DFT results

Crystal & Space group & System & Theory & Remark & Result \\
\hline
Ca2Mn2O2SSe & P1 & - & PBEsol+DMFT & - & largest lasting magnetic moment of any d shell in the paramagnetic regime 4.784 μB; largest instantaneous d-shell magnetic moment 4.807 μB \\
MnFe₂PdNi₂ & P4/mmm & (110) surface, 3.7 Å film & PBEsol+DMFT & - & largest lasting magnetic moment of any d shell in the paramagnetic regime 3.970 μB; largest instantaneous d-shell magnetic moment 4.046 μB \\
Hf2ZrCr2N5 & R-3m & neutral Cr vacancy, 40-atom cell & PBEsol+DMFT & - & largest lasting magnetic moment of any d shell in the paramagnetic regime 2.577 μB; largest instantaneous d-shell magnetic moment 2.874 μB \\
Co₄Ni₅ & I4/mmm & - & PBEsol+DMFT & - & largest lasting magnetic moment of any d shell in the paramagnetic regime 1.059 μB; largest instantaneous d-shell magnetic moment 1.688 μB; quasiparticle mass enhancement 2.535 \\
NbCo₄Cu & F4̄3m & - & PBEsol+DMFT & - & largest lasting magnetic moment of any d shell in the paramagnetic regime 0.448 μB; largest instantaneous d-shell magnetic moment 1.759 μB \\
Y₂CrPt₃Si₄ & P4̄m2 & - & PBEsol+DMFT & - & largest lasting magnetic moment of any d shell in the paramagnetic regime 2.817 μB; largest instantaneous d-shell magnetic moment 3.232 μB \\
CrMnSb₂O₈ & Cmmm & neutral Mn_Sb, 24-atom cell & PBEsol+DMFT & not the ground state & largest lasting magnetic moment of any d shell in the paramagnetic regime 3.844 μB; largest instantaneous d-shell magnetic moment 3.931 μB \\
Co₂FeSi & P4/mmm & - & PBEsol+DMFT & - & largest lasting magnetic moment of any d shell in the paramagnetic regime 2.363 μB; largest instantaneous d-shell magnetic moment 2.612 μB \\
scheelite-type HfGeO₄ & - & Cu_Hf, 1 in 8 & PBEsol+DMFT & - & largest lasting magnetic moment of any d shell in the paramagnetic regime 0.504 μB; largest instantaneous d-shell magnetic moment 0.920 μB \\
Hf₃Ti₃CoSb₂ & P6̄2m & - & PBEsol+DMFT & - & largest lasting magnetic moment of any d shell in the paramagnetic regime 0.221 μB; largest instantaneous d-shell magnetic moment 1.678 μB; quasiparticle mass enhancement 1.203 \\
MoCu & P4/mmm & - & PBEsol+DMFT & - & largest lasting magnetic moment of any d shell in the paramagnetic regime 0.136 μB; largest instantaneous d-shell magnetic moment 1.761 μB; quasiparticle mass enhancement 1.103 \\
La₃MoO₆ & R3̄ & neutral Vac_O (next to 1 Mo), 40-atom cell & PBEsol+DMFT & not the ground state & largest lasting magnetic moment of any d shell in the paramagnetic regime 2.792 μB; largest instantaneous d-shell magnetic moment 3.007 μB \\
PtCo3 & Fmmm & - & PBEsol+DMFT & - & largest lasting magnetic moment of any d shell in the paramagnetic regime 0.890 μB; largest instantaneous d-shell magnetic moment 1.672 μB; quasiparticle mass enhancement 2.367 \\
MnRu₅Al₁₀ & I4mm & - & PBEsol+DMFT & - & largest lasting magnetic moment of any d shell in the paramagnetic regime 1.900 μB; largest instantaneous d-shell magnetic moment 2.501 μB; quasiparticle mass enhancement 2.785 \\
Pd₃S₂ & R32 & (0001) surface, 10.3 Å film & PBEsol+DMFT & - & largest lasting magnetic moment of any d shell in the paramagnetic regime 0.056 μB; largest instantaneous d-shell magnetic moment 0.875 μB; quasiparticle mass enhancement 1.105 \\
PtPdNi₄ & F4̄3m & - & PBEsol+DMFT & - & largest lasting magnetic moment of any d shell in the paramagnetic regime 0.569 μB; largest instantaneous d-shell magnetic moment 1.046 μB \\
ScHfCo₂ & P4/mmm & (110) surface, 4.4 Å film & PBEsol+DMFT & - & largest lasting magnetic moment of any d shell in the paramagnetic regime 0.208 μB; largest instantaneous d-shell magnetic moment 1.433 μB; quasiparticle mass enhancement 1.289 \\
Fe₃Al & Fm3̄m & neutral Al_Fe (next to 8 Fe), 32-atom cell & PBEsol+DMFT & - & largest lasting magnetic moment of any d shell in the paramagnetic regime 2.317 μB; largest instantaneous d-shell magnetic moment 2.608 μB \\
Ba₂NiSbO₆ & I4/mmm & - & PBEsol+DMFT & - & largest lasting magnetic moment of any d shell in the paramagnetic regime 0.712 μB; largest instantaneous d-shell magnetic moment 1.413 μB \\
K2NiF4-type K2CoF4 & I4/mmm & - & PBEsol+DMFT & - & largest lasting magnetic moment of any d shell in the paramagnetic regime 2.923 μB; largest instantaneous d-shell magnetic moment 2.936 μB \\
TiAl8 & I4/mmm & (001) surface, 3.9 Å film & PBEsol+DMFT & - & largest lasting magnetic moment of any d shell in the paramagnetic regime 0.367 μB; largest instantaneous d-shell magnetic moment 1.738 μB; quasiparticle mass enhancement 1.133 \\
Lu2Ni2In & - & (100) film, about 7 Å thick, with Y for the outermost Lu & PBEsol+DMFT & - & largest lasting magnetic moment of any d shell in the paramagnetic regime 0.046 μB; largest instantaneous d-shell magnetic moment 1.006 μB; quasiparticle mass enhancement 1.098 \\
MgFeSn2O6 & R3 & neutral Sn-on-Fe antisite, 40-atom cell & PBEsol+DMFT & - & largest lasting magnetic moment of any d shell in the paramagnetic regime 3.868 μB; largest instantaneous d-shell magnetic moment 3.886 μB \\
IrPt4Ni5 & P4/mmm & - & PBEsol+DMFT & - & largest lasting magnetic moment of any d shell in the paramagnetic regime 0.301 μB; largest instantaneous d-shell magnetic moment 1.065 μB \\
RuCoCu₂Al₅ & Imm2 & (010) surface, 12.3 Å film & PBEsol+DMFT & - & largest lasting magnetic moment of any d shell in the paramagnetic regime 0.438 μB; largest instantaneous d-shell magnetic moment 1.490 μB; quasiparticle mass enhancement 1.339 \\
Y₂Pt₂Sn & P4/mbm & Ni_Pt, 1 in 12 & PBEsol+DMFT & - & largest lasting magnetic moment of any d shell in the paramagnetic regime 0.052 μB; largest instantaneous d-shell magnetic moment 0.975 μB \\
RuInO₄ & - & film, in (001) orientation,, about 8 Å thick (on the ordered crystal's own axes), with Se for the outermost O & PBEsol+DMFT & - & largest lasting magnetic moment of any d shell in the paramagnetic regime 0.888 μB; largest instantaneous d-shell magnetic moment 1.727 μB; quasiparticle mass enhancement 1.815 \\
Ru2O5 & C2/c & F substituting for O (site 2 of 3), 1 in 20 & PBEsol+DMFT & - & largest lasting magnetic moment of any d shell in the paramagnetic regime 0.460 μB; largest instantaneous d-shell magnetic moment 1.709 μB \\
Ti₂Mn₂Ir₂AlGe & P4̄m2 & neutral Vac_Ti (site 2 of 2), 32-atom cell & PBEsol+DMFT & - & largest lasting magnetic moment of any d shell in the paramagnetic regime 3.290 μB; largest instantaneous d-shell magnetic moment 3.485 μB \\
Co2Ag2Cu & C2/m & - & PBEsol+DMFT & - & largest lasting magnetic moment of any d shell in the paramagnetic regime 1.175 μB; largest instantaneous d-shell magnetic moment 1.700 μB; quasiparticle mass enhancement 3.430 \\
Rb2CoI4 & P21/m & - & PBEsol+DMFT & - & largest lasting magnetic moment of any d shell in the paramagnetic regime 2.900 μB; largest instantaneous d-shell magnetic moment 2.921 μB \\
WMn₂Ga & P4/mmm & (110) surface, 8.4 Å film & PBEsol+DMFT & - & largest lasting magnetic moment of any d shell in the paramagnetic regime 1.661 μB; largest instantaneous d-shell magnetic moment 2.529 μB; quasiparticle mass enhancement 2.561 \\